Calculated properties

Crystal, Method, d_min (film–substrate) [Å], Dipole-induced potential shift at the interface [eV]
WN (0001) [P-6m2] deposited on MgTe (11-20) [P63mc], r2SCAN+rVV10, 2.73, 1.48
Pmmn Ag3Sn(100) on Pbcn CaNb2O6(100), r2SCAN+rVV10, 2.36, 3.22
I41/amd Sn(110) on P212121 Ag2SiO3(011), r2SCAN+rVV10, 2.05, 0.01
HfN (100) [Fm-3m] deposited on ZnGeAs2 (110) [I-42d], r2SCAN+rVV10, 2.84, -2.26